First-principles data

With LAK, we obtain for ScAuGe (P6_3mc, No. 186) (r2SCAN-relaxed structure) an average Fermi velocity of 4.38 ×10⁵ m/s. With HSE06, we obtain for a Zn(Ge) center in tetragonal GeO2 (most stable configuration of each charge state) (remark: not checked against measurements) a charge-state transition level (0/-) referenced to the VBM of 0.45 eV, a dε(0/-1)/dP, referenced to the VBM of -18 meV/GPa and a pressure coefficient of the energy separation from the (0/-1) level up to the CBM of 71 meV/GPa. Calculations on the bimolecular oxidative-addition reaction between Ru(C6H6)(g) and SiH2Cl2(g) producing RuH(SiHCl2)(C6H6)(g) with collision theory for hard spheres 5 Å across (remark: not checked against measurements; no saddle was found, and the real rate may be far lower; needs a change of spin, so may be far slower; may be far slower at low pressure) yield an upper bound on log10(k∞/cm³ molecule⁻¹ s⁻¹) on the singlet surface at 100 °C of -9.6, an upper bound on log10(k∞/cm³ molecule⁻¹ s⁻¹) on the singlet surface at 200 °C of -9.5, an upper bound on log10(k∞/cm³ molecule⁻¹ s⁻¹) on the singlet surface at 300 °C of -9.5 and an upper bound on log10(k∞/cm³ molecule⁻¹ s⁻¹) on the singlet surface at 400 °C of -9.4. With HSE06 on r2SCAN+rVV10 geometries, we obtain for rutile TiO2–SnO2 with (100) superlattice ordering (sublayers of 5 and 1 cation planes, respectively, stress-free P2/m structure) (remark: not checked against measurements; the rutile cell can't hold a distortion that may lower it) a theoretical band gap Eg of 3.44 eV. With r2SCAN+rVV10, we obtain for the etch step (*O)TiF3 + HF(g) + H2O(g) → *OH + H2O(g) + TiF4(g) (HF breaking the last Ti-O back bond, with H2O as the proton's relay; once the site has reacted with 2 HF; Ti in place of the reacting Si atom; the site also has a dative bond to *OH) on α-cristobalite SiO2(101) surface with 4.9 single silanols/nm² (A_cell = 1.63 nm²) an E_HOMO (slab, before reaction, vs. vacuum) of -8.22 eV, a lowest unoccupied level of the slab relative to the vacuum level before reaction of -3.83 eV, a position of the slab's highest occupied electronic level after the step and loss of any gaseous product (vacuum level set to zero) of -7.98 eV and a vacuum-referenced energy of the slab's lowest unoccupied state after reaction and desorption of any volatile product of -1.54 eV. With rev-vdW-DF2, we obtain for the reaction SiF2* → SiF* + F* on Ir(211) a r(F···Si) of the scissile bond in the transition structure of 2.29 angstrom, an absolute value of the transition-state imaginary frequency, frozen slab of 163 cm⁻¹, a net charge on the adsorbate at the saddle point (Bader partitioning) of 0.35 e and a ZPVE correction to the forward barrier height of -0.03 eV. Calculations on bcc-Mo(100) + 1 S adatom/cell (159 Å² surface supercell) with PBEsol + Boltzmann transport (remark: the same calculation in r2SCAN missed its lab check; the bare face reconstructs in this cell) yield a diffusivity of surface scattering, 1 - p (0 if perfectly specular) of 0.708, a Δρ·d per surface, thick-film limit of 8.68 μΩ cm nm, a diffuse surface scattering cross section per defect of 13.7 Å² and an increase in ρt over the clean surface, normalized to 1 defect per nm² of 1.68 μΩ cm nm. Calculations on anatase (TiO2)_16 containing 1 substitutional Ce at Ti positions (stress-free, space group C2, the ideal anatase cell's axes a ≤ b) with r2SCAN+rVV10 (remark: this method missed its lab check; the cell is polar, so this may be a frozen ferroelectric's response) yield a soft-mode frequency along the a axis of 230 cm⁻¹, a wavenumber of the soft transverse optical phonon polarised along b of 230 cm⁻¹, a soft-mode frequency ωs in the c direction of 277 cm⁻¹, a soft-mode share of the a-axis lattice permittivity of 0.24, a fraction of the b-axis ionic permittivity due to the soft mode of 0.24 and a soft-mode fraction of the ionic dielectric tensor component ε_ion,cc of 0.14. Calculations on the (110) antiphase boundary in InSb (F-43m, No. 216) (after lateral sliding from ideal registry, at +3% strain along the plane normal, accounting for work done against the constant tensile load) with r²SCAN yield an excess volume per unit fault area, ΔV/A of 0.036 angstrom. With HSE06, we obtain for a F(O) center in monoclinic ZrO2 (charge 0, spin 1/2, on the O site with 3 Zr at a mean 2.09 Å, about C1 symmetry, nucleus: Zr with 6 O at 2.09 to 2.29 Å and 1 F at 2.22 Å, with the most spin) (remark: hardly checked against measurements for such a metal; the orbital term is left out, and may be large; the isotropic part lacks core polarization) a Zr-91 spin-dipolar hyperfine constant A_dip (A∥ = A_iso + 2A_dip) of -10.9 MHz. With r²SCAN, we obtain for a Zn atom (neighbours O at 1.92, 1.96, 2.11 and 2.20 Å; nearest metal Ga at 2.78 Å; 2.53 Å from the defect) at interstitial H (charge +1; as a hydroxyl; nearest metals Zn at 2.4 Å, Zn at 2.5 Å, Zn at 2.5 Å, In at 2.7 Å and Ga at 2.9 Å) in amorphous InGaZnO4 (remark: such values missed their lab check; a learned potential made the glass) a ⁶⁷Zn C_Q of 29.9 MHz and a ηQ of 0.77. Calculations on the reaction [C4H9S]* + MoCl5 → Cl* + [C4H9S]MoCl4 at a full inhibitor layer of butanethiol (bound by BuSH → C4H9S* + ½ H2; 5.7 per nm²), less one molecule per cell, on bare ruthenium(0001) (1.57 nm² surface unit cell, gas-phase pressure of 10 Pa) with transition-state theory on optB88-vdW//r2SCAN+rVV10 (remark: not checked against measurements; from a constrained structure, not a true saddle; the adsorbed precursor is ionized, so this holds only at about one per cell; the top may be a constrained point on the way into the layer; with estimated vibrations) yield a base-10 logarithm of the unimolecular rate constant from the adsorbed state in s⁻¹ at 400 °C of 8.0. Calculations on Li2PdSb (F-43m, No. 216) (r2SCAN-relaxed structure) with HSE06 yield an average Fermi velocity of 9.85 ×10⁵ m/s. With RPBE on rescaled rev-vdW-DF2 geometries, we obtain for subsurface S_i beneath Al/Ni-terminated NiAl(110) (1.4 S/nm², most stable site at a depth of 2.15–4.3 Å) (remark: the same calculation in rev-vdW-DF2 missed its lab check on pure metals; a whole plane shifted sideways, so it may depend on the slab's size; metastable, as a structure with a displaced host atom lies lower) a S absorption energy relative to H2S(g) − H2(g) (negative if exothermic) of 3.46 eV and an energy relative to the adsorbed state S* of 4.71 eV. Calculations on an O atom (bonded to 3 Al at 1.79 to 1.87 Å; 2.1 Å from the defect's centre; 2.0 Å into the amorphous Al2O3 from the interface) at an O vacancy with added 2 H (charge +2; 1.2 Å into the amorphous Al2O3 from the interface) in a stack of amorphous Al2O3 on amorphous InGaZn4O7 with PBEsol ΔSCF on HSE06 geometries (remark: atoms' shifts narrowly missed their lab check; one small model of the interface; includes a wider rearrangement of the stack; includes this model's interface dipole) yield an O 1s core-level shift with respect to the mean binding energy in the interior of a-InGaZn4O7 without the defect of 0.81 eV, an initial-state component of the O 1s binding-energy shift, referenced to the average peak position inside the pristine a-InGaZn4O7 of -0.49 eV and a core-hole relaxation contribution to the O 1s chemical shift vs. the defect-free a-InGaZn4O7 interior average of 1.30 eV. Calculations on the reaction MoF5* + H* → MoF4* + HF* on Si-terminated hexagonal MoSi2(10-11) with optB88-vdW//rev-vdW-DF2 (remark: this method puts whole depositions too far uphill; the surface itself rearranges) yield an energy of reaction with all species adsorbed separately of 0.93 eV.